InAu$_{5}$Cu$_{2}$ (P4/mmm); r2SCAN; surface energy γ of the lowest-energy face in its most stable termination: 0.81 J/m²; work function of the most stable termination of the lowest-energy surface: 4.46 eV
BiTi$_{2}$ (I4/mmm); r2SCAN+rVV10; surface energy γ of the lowest-energy face in its most stable termination: 0.77 J/m²
ZnNi$_{4}$Sc (F$\bar{4}$3m); r2SCAN+rVV10; surface energy γ of the lowest-energy face in its most stable termination: 2.00 J/m²; work function of the most stable termination of the lowest-energy surface: 4.58 eV
NaRhBi (P4/nmm); r2SCAN; surface energy γ of the lowest-energy face in its most stable termination: 0.23 J/m²
Zr$_{3}$GeO (Cmcm); r2SCAN+rVV10; surface energy γ of the lowest-energy face in its most stable termination: 1.66 J/m²; work function of the most stable termination of the lowest-energy surface: 3.75 eV
IrZrSi (Pnma); r2SCAN+rVV10; surface energy γ of the lowest-energy face in its most stable termination: 2.47 J/m²
MnRuP (Pnma); r2SCAN; surface energy γ of the lowest-energy face in its most stable termination: 1.68 J/m²
ZrSnTe (P4/nmm); r2SCAN+rVV10; surface energy γ of the lowest-energy face in its most stable termination: 0.56 J/m²; work function of the most stable termination of the lowest-energy surface: 4.74 eV
ZnRhGd (Pnma); r2SCAN+rVV10; surface energy γ of the lowest-energy face in its most stable termination: 1.39 J/m²
PdMoTi$_{2}$ (P4/mmm); r2SCAN+rVV10; surface energy γ of the lowest-energy face in its most stable termination: 2.19 J/m²
Nb$_{2}$HfC$_{2}$ (Immm); r2SCAN; surface energy γ of the lowest-energy face in its most stable termination: 2.19 J/m²; work function of the most stable termination of the lowest-energy surface: 3.85 eV
Zr$_{4}$BN (Imma); r2SCAN; surface energy γ of the lowest-energy face in its most stable termination: 1.86 J/m²; work function of the most stable termination of the lowest-energy surface: 4.28 eV